formula; symmetry; case; method; remark; largest atomic spin magnetic moment [Bohr magnetons]
FeMnBa2O6; P4/mmm, no. 123; -2.4% [100] uniaxial strain; GGA-PBEsol; doubtful: differences from other cells or methods may come from unequal k-meshes, smearings or other settings; 2.797